(101)-oriented SiO2 in the alpha-cristobalite phase with 4.9 surface Cl atoms per nm², etch step (*O)SiCl3 + HCl(g) + H2O(g) → *OH + H2O(g) + SiCl4(g) (HCl breaking the last Si-O back bond, with H2O as the proton's relay; once the site has reacted with 2 HCl), lateral cell size: 1.63 nm² by HSE06-D3(BJ)//r²SCAN+rVV10 with a ωB97M-V cluster correction (remark: r2SCAN+rVV10 missed its lab check on barriers) -> reaction barrier measured from the adsorbed initial state 1.64 eV, TS energy relative to isolated reactants 1.05 eV, transition-state energy relative to the adsorbed products 1.66 eV, overall Ea (max. rise from any state to a later one, incl. desorption) 1.64 eV